First-principles data

DFT (PBEsol) run on Cu2La3 [I4/mmm], (101) face, 3.6 Å slab finished: density of states within about 0.2 eV of the Fermi level = 1.805 states/eV per atom
DFT-LDA run on MgTi2Zr3 [P4/mmm], (110) face, 4.3 Å slab finished: density of states within about 0.2 eV of the Fermi level = 1.190 states/eV per atom
DFT (PBEsol) run on ordered Hf0.5Ti0.5Ni [P2_1/m], (100) face, 9.5 Å slab finished: density of states within about 0.2 eV of the Fermi level = 0.844 states/eV per atom
DFT (PBEsol) run on Ta4Nb4Mo, (110) film, about 14 Å thick (on the ordered crystal's own axes), with V for the outermost Nb finished: density of states within about 0.2 eV of the Fermi level = 1.427 states/eV per atom
WC run on LaSn, (001) slab, thickness: approx. 13 Å finished: density of states within about 0.2 eV of the Fermi level = 0.825 states/eV per atom
TM run on Ta2W [P-3m1], (11-20) face, 9.1 Å slab finished: density of states within about 0.2 eV of the Fermi level = 0.982 states/eV per atom
hybrid DFT (HSE06) run on Hf4AlP [P4/mcc], (101) surface, 4.1 Å film finished: density of states within about 0.2 eV of the Fermi level = 0.573 states/eV per atom
DFT (r2SCAN) run on Ba5Sr2, (11-20) slab, ~10 Å thick ({110} of the parent cubic lattice) finished: density of states within about 0.2 eV of the Fermi level = 1.231 states/eV per atom
HSEsol run on Ca2Ga2Sr [I4/mmm], (100) face, 9.7 Å slab finished: density of states within about 0.2 eV of the Fermi level = 0.609 states/eV per atom
DFT (PBEsol) run on As2Ni2U [P4/nmm], (100) face, 4.1 Å slab finished: density of states within about 0.2 eV of the Fermi level = 1.626 states/eV per atom, spin polarisation near the Fermi level = 52.38 %, largest spin moment on one atom = 1.456 μB
optB86b-vdW run on InScZr4 [Cmmm], (010) face, 21.2 Å slab finished: density of states within about 0.2 eV of the Fermi level = 1.415 states/eV per atom
hybrid DFT (HSE06) run on Cu2PdSn2 [P-6m2] finished: density of states within about 0.2 eV of the Fermi level = 0.213 states/eV per atom
vdW-DF-cx run on BiLuO2 [R-3m], (11-20) face, 5.1 Å slab finished: density of states within about 0.2 eV of the Fermi level = 0.113 states/eV per atom
hybrid DFT (HSE06) run on CoCu3 [P-6m2], (11-20) face, 3.7 Å slab (remark: doubtful: the cells may be in different spin or electronic states, so their differences needn't come from the stated change) finished: density of states within about 0.2 eV of the Fermi level = 0.197 states/eV per atom, spin polarisation near the Fermi level = -7.30 %, largest spin moment on one atom = 2.151 μB
r²SCAN+SOC run on BaPPd [P6_3/mmc] finished: density of states within about 0.2 eV of the Fermi level = 0.603 states/eV per atom
DFT (PBEsol) run on RuIr2Co [Cm], (010) surface, 4.0 Å film finished: density of states within about 0.2 eV of the Fermi level = 1.644 states/eV per atom, spin polarisation near the Fermi level = -12.65 %, largest spin moment on one atom = 1.731 μB
r²SCAN+SOC run on Hf2Ir2La [I4/mmm], (100) face, 6.7 Å slab finished: density of states within about 0.2 eV of the Fermi level = 0.905 states/eV per atom
DFT-LDA run on CGaTi3 [C2/m], (110) face, 11.8 Å slab finished: density of states within about 0.2 eV of the Fermi level = 0.830 states/eV per atom
HSE12 run on TaMn, (110) film, about 13 Å thick finished: density of states within about 0.2 eV of the Fermi level = 0.304 states/eV per atom
hybrid DFT (HSE06) run on In4Mg5Pd4 [I4/m], (110) face, 8.6 Å slab (remark: doubtful) finished: density of states within about 0.2 eV of the Fermi level = 0.304 states/eV per atom
DFT (r2SCAN) run on As2HfLa [R-3m], (11-20) face, 10.0 Å slab finished: density of states within about 0.2 eV of the Fermi level = 0.365 states/eV per atom
DFT (PBEsol) run on AsNpS [P4/nmm], (100) face, 5.7 Å slab finished: density of states within about 0.2 eV of the Fermi level = 2.135 states/eV per atom, spin polarisation near the Fermi level = 95.67 %, largest spin moment on one atom = 3.213 μB
DFT-LDA run on Ge2Ir2La [P4/nmm], (100) face, 6.4 Å slab finished: density of states within about 0.2 eV of the Fermi level = 0.541 states/eV per atom
TM run on IrMnNbRu [F-43m], (110) face, 6.5 Å slab finished: density of states within about 0.2 eV of the Fermi level = 0.748 states/eV per atom, spin polarisation near the Fermi level = 25.46 %, largest spin moment on one atom = 3.835 μB
DFT (PBEsol) run on RhAgTe4 [P2/m] finished: density of states within about 0.2 eV of the Fermi level = 0.412 states/eV per atom, shear modulus (Hill average) = 25.89 GPa, Young's modulus (Hill average) = 65.07 GPa, Poisson's ratio (Hill average) = 0.257, longitudinal speed of sound in a polycrystal = 3.160 km/s, transverse speed of sound in a polycrystal = 1.808 km/s
hybrid DFT (HSE06) run on Ge2Ru3V [P4/mmm] finished: density of states within about 0.2 eV of the Fermi level = 0.116 states/eV per atom, spin polarisation near the Fermi level = 15.67 %, largest spin moment on one atom = 1.226 μB
BEEF-vdW run on Ba3Ge2In2 [Immm] finished: density of states within about 0.2 eV of the Fermi level = 0.430 states/eV per atom
DFT (r2SCAN) run on SrPtIn [P-62m], (10-10) surface, 19.7 Å film finished: density of states within about 0.2 eV of the Fermi level = 0.519 states/eV per atom
DFT (r2SCAN) run on ThSe [Pm-3m], (110) surface, 15.3 Å film finished: density of states within about 0.2 eV of the Fermi level = 0.931 states/eV per atom
r²SCAN+SOC run on P2RhRuSr [I-4m2], (100) face, 3.9 Å slab (remark: doubtful) finished: density of states within about 0.2 eV of the Fermi level = 0.613 states/eV per atom
DFT (PBEsol) run on AuIrSn4 [P4/mmm], (101) face, 3.8 Å slab (remark: doubtful) finished: density of states within about 0.2 eV of the Fermi level = 0.805 states/eV per atom
DFT (r2SCAN) run on CaPd2Sn [Pmmn] finished: density of states within about 0.2 eV of the Fermi level = 0.398 states/eV per atom